Simulation summary

We ran r2SCAN meta-GGA on ordered Sn₀.₂₅Ge₀.₇₅ [R3m] and found that its density of states N(E) averaged over approximately EF ± 0.4 eV is 0.059 states/eV per atom. We ran N12 on the TiNbNi₂Zn₂ (101̄0) surface [P3̄m1] (14.7 Å slab) and found that its WF is 4.42 eV. We ran r2SCAN meta-GGA on the Hf₃Pd₅ (110) surface [P4/mmm] (12.0 Å slab) and found that its density of states N(E) averaged over approximately EF ± 0.2 eV is 0.526 states/eV per atom. We ran HSE06 hybrid DFT on P incorporated on the As sublattice in Fr₂NaAsBr₆ [Fm3̄m] (substituted fraction x = 1/4) and found that its computed widest DOS gap near the Fermi level EF is 3.055 eV and its computed ε(lowest unoccupied) − ε(highest occupied) is 3.055 eV. When La4YIn5 [P4/mmm] is calculated with HSE06 hybrid DFT (remark: doubtful: it includes the strain energy of another functional's geometry), the formation energy from the elements is -0.63 eV atom⁻¹. We ran DFT (PBEsol) on the neutral B interstitial in Au₃In₄ [C2/m] (28-atom host supercell, Au-rich regime) and found that its formation energy is 2.57 eV. When NiRu₈ [I4/mmm] is calculated with PBEsol+DMFT, the maximum long-time d-shell magnetic moment in the paramagnetic phase is 0.136 μB, the largest unscreened (instantaneous) d-shell local moment is 1.594 μB and the quasiparticle mass enhancement 1/Z is 1.262. We ran DFT-LDA on a (110) thin film of TiTaMnIr (thickness ≈ 9 Å, Pt substituted for the outermost Ir) and found that its computed E_gap is 0.00 eV. We ran HSE06 hybrid DFT on Cd incorporated on the In sublattice (5-fold site) in BaIrPdIn₂ [Cmme] (substituted fraction x = 1/12) and found that its ΔE_sub is 0.54 eV. When Ta₂WMo₆ [C2/m] is calculated with EAM (force field), the lowest zone-center optical phonon frequency (negative if imaginary) is 121.3 1/cm. When BaSrGa₄Te₈ [C222] is calculated with r2SCAN meta-GGA, the hole eff. mass (directional harmonic avg.) is 0.570 m_e, the Voigt–Reuss–Hill shear modulus is 14.75 GPa, the isotropic Young's modulus in the Voigt–Reuss–Hill (VRH) scheme is 36.79 GPa, the mixing energy relative to SrGa₂Te₄ and BaGa₂Te₄ in the Cccm structure is 1.240 meV atom⁻¹, the Poisson's ratio (Voigt–Reuss–Hill average) is 0.247 and the polycrystalline longitudinal elastic wave velocity vl is 2.914 km s⁻¹. When a neutral Cl monovacancy in a sheet of CoAlCl₆ (32-atom supercell) is calculated with HISS (remark: doubtful: the cells may be in different spin or electronic states, so their differences needn't come from the stated change), the electron affinity (EA) is 6.88 eV. We ran r2SCAN meta-GGA on the Hf₃BSe₃ (010) surface [P2₁/m] (8.9 Å slab) and found that its surface energy γ is 1.41 J m⁻². When the RaAg₂SnS₄ (010) surface [I222] (7.2 Å slab) is calculated with HSE06 hybrid DFT, the mean nearest-neighbour distance is 2.513 Å, the extent of the slab's atomic coordinates along the surface normal is 6.658 Å and the minimum nearest-neighbour distance is 2.392 Å. When the Ti₆In₂N (101̄0) surface [P3̄m1] (5.1 Å slab) is calculated with HSE06 hybrid DFT, the density of states N(E) averaged over approximately EF ± 0.2 eV is 0.888 states/eV per atom. When the (110) surface of Pd2GeSi [P4mm] (14.5 Å film) is calculated with OFR2 (remark: doubtful), the WF is 4.63 eV. When Co incorporated on the Ir sublattice in LiSr₃IrO₆ [R3̄c] (substituted fraction x = 1/4) is calculated with DFT (PBEsol), the ΔE_sub is -0.11 eV. When Pt₆In₈Si [R3̄] is calculated with r²SCAN+SOC, the volume per atom is 19.5 Å^3/atom. We ran MACE-MPA-0 (machine-learned potential) on a two-dimensional (2D) nanosheet of Hf₂Sn₃Se₁₀ [C2/m] (1-layer slab) (remark: doubtful: it includes the strain energy of another functional's geometry) and found that its formation energy from the elements is -0.72 eV atom⁻¹. When ScPd₆Sn₂ [P6̄2m] is calculated with SevenNet-0 (machine-learned potential), the bulk modulus K is 131 GPa. When a neutral In-on-Sb antisite (site 3 of 7) in InGa₆Sb₇ [R3m] (42-site supercell, all Δμ = 0 relative to the elemental phases) is calculated with r2SCAN meta-GGA (remark: doubtful), the formation energy is 1.35 eV. We ran vdW-DF2 on the LuInO₃ (100) surface [Pnma] (11.4 Å slab) and found that its electron affinity (EA) is 4.67 eV. When the MnFe₃Ni (110) surface [I4mm] (5.9 Å slab) is calculated with HSE06 hybrid DFT, the density of states N(E) averaged over approximately EF ± 0.2 eV is 0.280 states/eV per atom, the spin polarization near the Fermi level is -23.79 % and the max. atomic spin moment ms is 3.597 μB. We ran DFT-LDA on Li₂Y₂I₅Br₃ [Cm] (remark: doubtful: it includes the strain energy of another functional's geometry) and found that its mixing energy relative to LiYI₄ and LiYBr₄ in the P2/m structure is 4.463 meV atom⁻¹. We ran DFT-LDA on the Sr₂NiO₃Cl (100) surface [P4/nmm] (7.6 Å slab) (remark: doubtful: it includes the strain energy of another functional's geometry) and found that its surface energy γ is 1.05 J m⁻². We ran DFT (PBEsol) on the MgPd₄Sn₂ (0001) surface [R3̄m] (7.2 Å slab) and found that its density of states N(E) averaged over approximately EF ± 0.2 eV is 0.451 states/eV per atom. We ran HSE06 hybrid DFT on the YMnPdSi₂ (100) surface [I4̄m2] (4.0 Å slab) (remark: doubtful: it includes the strain energy of another functional's geometry) and found that its surface energy γ is 0.92 J m⁻². We ran r2SCAN meta-GGA on Te incorporated on the S sublattice in RbTlS [P3m1] (substituted fraction x = 1/9) and found that its ΔE_sub is 0.14 eV. We ran HSE06 hybrid DFT on BaCuAs [I41md] and found that its computed direct gap Eg,dir is 0.727 eV. We ran r2SCAN meta-GGA on the (10-10) surface of IrAl2 [P-62m] (12.3 Å film) and found that its surface energy γ is 1.98 J m⁻². We ran HSE06 hybrid DFT on Cu₂ZnSiSe₂Te₂ [C2] and found that its formation energy from the elements is -0.42 eV atom⁻¹. When the Y₂CuO₄ (110) surface [Cmce] (4.9 Å slab) is calculated with HISS, the WF is 4.34 eV.